First-principles data

r2SCAN meta-GGA run on trititanium pentoxide (Ti3O5), thin film exposing the (001) face, around 10 angstroms thick, outermost titanium swapped out for vanadium finished: vacuum work function = 3.61 eV
DFT (PBEsol) run on HfTi2N3 (110) [I4/mmm, no. 139], film 8.7 angstroms in thickness finished: vacuum work function = 2.54 eV
DFT (PBEsol) run on Co2PtNiAl4 (110) [P4/mmm, no. 123], film 9.9 angstroms in thickness finished: vacuum work function = 4.96 eV
DFT (PBEsol) run on Ti2CO (10-10) [R-3m, no. 166], film 3.5 angstroms in thickness finished: vacuum work function = 3.13 eV